DFT results

| Formula | Symmetry | Case | Theory | Remark | Result |
|---|---|---|---|---|---|
| HfZrO4 | Pc, #7 | Ta substituting for Hf adjacent to Si substituting for Hf, polar orthorhombic phase, Hf and Zr in alternate (001) planes, charge +1 | r²SCAN | such values missed their lab check | initial-state O 1s binding-energy shift from the perfect crystal (one atom 2.9 Å from the defect's centre, the higher in value of 2 sorts there) 0.64 eV; initial-state O 1s binding-energy shift from the perfect crystal (one atom 3.2 Å from the defect's centre, the lower in value of 2 sorts there) 0.25 eV; initial-state O 1s binding-energy shift from the perfect crystal (one atom 3.2 Å from the defect's centre, the higher in value of 2 sorts there) 0.40 eV; initial-state O 1s binding-energy shift from the perfect crystal (one atom 3.4 Å from the defect's centre) 0.01 eV; initial-state O 1s binding-energy shift from the perfect crystal (one atom 3.7 Å from the defect's centre) 0.59 eV; initial-state O 1s binding-energy shift from the perfect crystal (one atom 3.9 Å from the defect's centre) 0.53 eV |
| CH3OH* → CH3O* + H* on Ir(211) precovered with 12.8 F/nm² | - | 1.09 nm² cell | optB88-vdW//rev-vdW-DF2 | not checked against measurements; the layer rearranges into a higher form than its reference, and a lower one may exist | reaction energy (each species adsorbed separately) 1.27 eV |
| adlayer of CHC on Al-terminated D023-ZrAl3(110) | - | 1.47 nm² cell | r2SCAN+rVV10//rev-vdW-DF2 | not checked against measurements; the surface itself rearranges | mean formation energy per adsorbate (5.4 per nm², against CH4(g) and H2(g)) 3.31 eV; mean formation energy per adsorbate (6.8 per nm², against CH4(g) and H2(g)) 3.40 eV; mean formation energy per adsorbate (8.2 per nm², against CH4(g) and H2(g)) 3.55 eV; mean formation energy per adsorbate (11.6 per nm², against CH4(g) and H2(g)) 3.76 eV |
| Al7BN8 | Cm | Sc on Al's site, an ordered alloy, on the 4b site with 4 N neighbours at a mean 1.90 Å | HSE06 | - | distance from the Sc atom to its nearest neighbour, N (charge -2) 2.07 Å; displacement of the Sc atom from the lattice site (charge -2) 0.19 Å |
| amorphous 3:1:1 indium-gallium-zinc oxide | - | In atom (bonded to 6 O at 2.12 to 2.29 Å), defect-free, quenched sample 5 | HSE06 on r2SCAN geometries | such values missed their lab check, which had only other elements; a learned potential made the glass | quadrupole coupling C_Q of ¹¹⁵In -142 MHz |
| otherwise passivated Si(001)-(2×1):H surface | - | reaction Ga(CH3)2* + H* → GaCH3* + CH4(g) (elimination from an adsorbed fragment; the group's CH3 leaves with the other site's H, and its Ga atom bonds to that site) at neighbouring atoms of two dimers in one row (Si-Ga(CH3)2 and Si-H), 2.36 nm² cell | RPBE//r2SCAN+rVV10 | not checked against measurements | reaction energy (to the separated products) 0.10 eV; reaction energy (to the adsorbed products, before desorption) 0.17 eV; desorption energy of the gaseous product -0.06 eV |
| Pd diffusion along the (11-22)[1-100] symmetric tilt grain boundary in hcp Ru | - | - | GGA-PBEsol | the same calculation in r2SCAN missed its lab check | segregation energy from its most stable site in bulk Ru (negative if bound) -0.23 eV |
| wurtzite AlN | P63mc | Ti on Al's site next to interstitial H, charge -1, spin 1/2, about Cs symmetry, nucleus: Al with 4 N at 1.85 to 1.91 Å, 3.25 Å from the atom with the most spin, mean of 2 alike | DD-PBE0 on HSE06 geometries | the isotropic part lacks core polarization | isotropic ²⁷Al hyperfine coupling a 3.02 MHz; axial ²⁷Al hyperfine coupling b (A∥ = a + 2b) 0.56 MHz |
| surface reaction Si2H6_ad → SiH3SiH2_ad + H_ad on Si-terminated TaSi2(10-12) in the presence of 6.5 coadsorbed I per nm² | - | 1.53 nm² cell | harmonic transition-state theory on optB88-vdW//rev-vdW-DF2 | the same calculation in rev-vdW-DF2 missed its lab check on clean surfaces' barriers; the surface itself rearranges; the layer rearranges into a higher form than its reference, and a lower one may exist; the search may have missed a lower arrangement of the layer; any barrier to entering the layer is left out | log10 of the reaction probability per collision from the gas (300 °C, if the layer doesn't block it) -12.8 |
| Sc-site Al at the coincidence interface of Al3Sc(111) on O-terminated α-quartz SiO2(0001) | - | substituting for Sc 1.1 Å from the interface plane, one antisite atom per 0.87 nm², matched at 3:4 surface cells, rotated by 30°, SiO2 strained by 1.7% and 1.7% | r²SCAN | not checked against measurements; an idealized interface, with no sites tried inside the SiO2; the partner has distorted; a lower structure may exist | segregation energy from a substitutional site in bulk Al3Sc (negative if bound) -0.68 eV |
| HfSSe (Se-Hf-S from the bottom) on SnS2 bilayer sliding from AbC AbC to AbC BcA stacking | - | sites lettered from the bottom, anions in capitals, strained to a common lattice | HSE06-D3(BJ) on r2SCAN+rVV10 geometries | not checked against measurements | change in the electrostatic potential step (vacuum above minus below) 36.9 mV; switchable 2D polarization (half the magnitude of the change in the vertical dipole per area) 0.163 pC/m |
| MgO | Fm-3m | Hg on Mg's site, charge +2, spin 1, about Oh symmetry, nucleus: Mg with 6 O at 2.05 to 2.16 Å, 3.05 Å from the atom with the most spin, mean of 12 alike | DD-PBE0 on HSE06 geometries | the isotropic part lacks core polarization | isotropic ²⁵Mg hyperfine coupling a 0.56 MHz; axial ²⁵Mg hyperfine coupling b (A∥ = a + 2b) -0.06 MHz |
| clean AlAs(001) with the β form of the centred (4×4) reconstruction | - | reaction SiH4(g) → SiH3* + H* (dissociative adsorption) at the two atoms of one dimer (bare As and bare As), the dimer is the middle one of its block, 1.28 nm² cell | r2SCAN+rVV10 | other bonds change too | change in the cell's outward dipole (with the products adsorbed, from the surface before the step) 0.37 e Å |
| amorphous In-Ga-Zn oxide (In:Ga:Zn = 1:1:2) | - | O atom (bonded to 4 In; 3.23 Å from the defect) at an O vacancy holding two H (charge +2; as one H on metal and a hydroxyl; the missing O was bonded to 1 Ga and 2 Zn; nearest metals Ga at 1.9 Å, Zn at 2.0 Å, Zn at 2.5 Å, Ga at 3.3 Å and Zn at 3.4 Å) | HSE06 on r2SCAN geometries | such values missed their lab check; a learned potential made the glass | quadrupole coupling C_Q of ¹⁷O -3.86 MHz |
| pristine (010) face of beta-Ga2O3 | - | band of the umbrella of CH3 bonded to Si (3 modes per cell) at the reacting site after the step SiMe3(NMe2) → SiMe3* + NMe2*, 1.4 nm² cell | r2SCAN+rVV10 | such values missed their lab check in r2SCAN+rVV10; the product may have lower forms | harmonic wavenumber of the band's lowest mode 1257 cm-1; harmonic wavenumber of the band's highest mode 1276 cm-1; harmonic wavenumber (as seen by a field normal to the surface) 1270 cm-1; harmonic wavenumber (as seen by a field parallel to the surface) 1263 cm-1 |
| hydroxylated m-HfO2(-111) with 2.3 terminal and 2.3 bridging OH groups per nm² | - | band of the antisymmetric Hf-O stretch of OH bonded to two Hf (mixed with the Hf-F stretch of F bonded to Hf and W; one mode per cell) at the reacting site after the step O-H* + WF6 → O-WF5* + HF, 1.3 nm² cell | r2SCAN+rVV10 | other bonds also changed, which the equation doesn't show; the product may have lower forms; less sure, as it couples to atoms that were held | share of the named motion in the band 35 % |
| amorphous Si2N2O | - | reaction Si-O + CH3OH → Si-OCH3 + H-O of one molecule with one Si-O bond, at one 1.63 Å bond picked for a low transition state and for a low product, with the attacked Si bonded to 3 O and 1 N, and the leaving O to 2 Si at an angle of 120° to the bond | r2SCAN+rVV10 | a learned potential made the glass | zero-point correction to the energy of the molecule beside the bond before it reacts (relative to the free gas and the empty glass) 0.13 eV |
| GaN(0001) partially Cl-terminated, 3 Cl to every 4 top-layer Ga | - | recoil ejection of Ga from the surface, kick along the outward normal to the Ga atom, which has 3 Ga-N and 2 Ga-Cl bonds to the surface and lies 2.12 Å below the highest atom, 1.05 nm² cell at 0 K | r2SCAN+rVV10 on r2SCAN geometries | not checked against measurements | frozen-atom removal energy (to take neutral Ga far away with every atom frozen) 10.37 eV |
| Ni(acac) adsorbed on Al-terminated Ni2Al3(10-11) | - | acac: acetylacetonate | optB88-vdW//rev-vdW-DF2 | the same calculation in rev-vdW-DF2 missed its lab check | formation energy (against Ni(s), CH4(g), H2O(g) and H2(g)) 1.77 eV |
| bilayer of H-WSeTe (Se-W-Te from the bottom) on H-WSeTe (Te-W-Se from the bottom) midway between AbA BaB and AbA CbC stacking | - | sites lettered from the bottom, anions in capitals | LDA | not checked against measurements | energy relative to AbA BaB stacking 27.85 meV per unit cell; interlayer spacing between the facing atomic planes 3.166 Å |
| Mg_6 cluster supported on a MoTe2 monolayer | - | unreacted with the surface | GGA-PBEsol | the same calculation in r2SCAN+rVV10 missed its lab check | energy of the heaped or upright form less the flat-lying form 0.09 eV |
| bare Ag(111) | - | ordered monolayer of the carboxylic acid C13H10O2 (R-COOH → RCOO* + ½ H2, R = biphenyl-4-yl), 4.63 molecules per nm², 2 per cell | r2SCAN+rVV10 on rev-vdW-DF2 geometries | this kind of calculation missed its lab check; such changes were mostly too negative | change in work function on coating -0.81 eV |
| argutite (GeO2) | - | Be substituting for Ge | HSE06 | a charge may not be stable; the host's gap may be too narrow | transition level above valence band (0/-1) 0.80 eV; transition level below conduction band (0/-1) 2.98 eV; transition level above valence band (-1/-2) 0.98 eV; transition level below conduction band (-1/-2) 2.80 eV |
| surface reaction MoO2Br2_ad → MoOBr2_ad + O_ad on Si-terminated Mo3Si(110) in the presence of 7.4 coadsorbed Br per nm² | - | 1.35 nm² cell | harmonic transition-state theory on RPBE//rev-vdW-DF2 | the layer rearranges into a higher form than its reference, and a lower one may exist; no saddle, and the path may rise further; may be too fast, as any rise to the separated fragments isn't counted; the reactant is unbound in this method, so this means little | log10 of the forward rate constant in s⁻¹ (200 °C) -19.7; log10 of the forward rate constant in s⁻¹ (300 °C) -14.5; log10 of the forward rate constant in s⁻¹ (400 °C) -10.8 |
| the gas-phase abstraction Sc(N(CH3)2)3 + NH2 → Sc(CH3NCH2)(N(CH3)2)2 + NH3 | - | - | ωB97X-D3(BJ) | - | activation entropy at 298 K and 1 bar (from separated reactants, doublet path) -144.5 J/(mol K); zero-point contribution to the activation enthalpy (from separated reactants, doublet path) 0.7 kJ/mol |
| NbN | P-6m2, #187 | Au substituting for N | r²SCAN | not checked against measurements | solution energy (against bulk Au and N2) 11.16 eV |
| InGaZnO4 in the amorphous phase | - | O atom (bonded to 1 In and 2 Ga; 3.55 Å from the defect) at an O vacancy with one H 2.7 Å away (charge -1; as H on metal; the missing O was bonded to 1 In and 2 Zn; the metals nearest to the vacant site are Zn at 1.2 Å, Zn at 1.8 Å, In at 2.3 Å, Ga at 2.9 Å and Ga at 2.9 Å) | r²SCAN | such values missed their lab check; a learned potential made the glass; metals trap two of the electrons, and in HSE06 such forms are almost never as stable as charge +1 | quadrupole coupling C_Q of ¹⁷O 5.46 MHz; field-gradient asymmetry η 0.79 |
| elementary step NH3* + Br* → NH2* + HBr* on Hf/N-terminated HfN(100) | - | - | harmonic transition-state theory on optB88-vdW//rev-vdW-DF2 | the same calculation in rev-vdW-DF2 missed its lab check on barriers; freeing the products takes more than this barrier; only an estimate, as no saddle converged; a reactant or product has no intact minimum | log10 of the forward rate constant in s⁻¹ (200 °C, per site at unit coverages) -9.6; log10 of the forward rate constant in s⁻¹ (300 °C, per site at unit coverages) -5.9; log10 of the forward rate constant in s⁻¹ (400 °C, per site at unit coverages) -3.3 |
| In-Ga-O in the amorphous phase (In:Ga at. ratio 1:2) | - | O atom (bonded to 1 In and 2 Ga; 3.02 Å from the defect) at interstitial H (charge +1; as a hydroxyl; nearest metals Ga at 2.3 Å, Ga at 2.5 Å, Ga at 2.6 Å, In at 2.8 Å and In at 2.9 Å) | HSE06 on r2SCAN geometries | such values missed their lab check; a learned potential made the glass | quadrupole coupling C_Q of ¹⁷O 3.94 MHz |
| N vacancy near the SiO2/Al0.25Ga0.75N interface, polar faces of Al0.25Ga0.75N | - | 0.7 Å into the Al0.25Ga0.75N from interface 2, the N face, (000-1), of Al0.25Ga0.75N against SiO2, total charge +1, reaction: among the atoms of the N vacancy + H2, a step that breaks Al-H, Ga-H, Ga-H and Si-H and forms Al-H, Ga-H, Ga-H and Si-H | HISS + transition-state theory with a kT/h prefactor | one path at one site in one model; a more direct path may be much lower; not checked against measurements | log10 of the zero-point-corrected forward rate per second (at 125 °C) -25.6; log10 of the zero-point-corrected forward rate per second (at 400 °C) -9.6; log10 of the zero-point-corrected reverse rate per second (at 125 °C) -25.6; log10 of the zero-point-corrected reverse rate per second (at 400 °C) -9.6 |
| bond-breaking step that turns adsorbed SiFCH3 into adsorbed SiCH3 plus fluorine adatom on Co/Si-terminated CoSi2(110) | - | - | rev-vdW-DF2 | this method missed its lab check | activation barrier from the adsorbed reactant 0.61 eV |
| sulfur substituted on an Si site at the coincidence interface of tetragonal MoSi2(110) with ruthenium(0001) | - | substituting for Si 1.3 Å from the interface plane, one solute atom per 1.24 nm², matched at 7:19 surface cells, rotated by 4.2°, Ru strained by 1.6% and 1.3% | r²SCAN | not checked against measurements; an idealized interface, with no sites tried inside the Ru | segregation energy from a substitutional site in bulk MoSi2 (negative if bound) -1.21 eV |